Computed values

According to r2SCAN, RuInAgH$_6$ (space group P312, no. 149) (remark: without LO-TO splitting) has a top zone-centre optical mode of 1817 cm-1.
According to PBEsol, InNiAs (space group P4/nmm, no. 129) has a formation enthalpy of -0.13 eV atom⁻¹.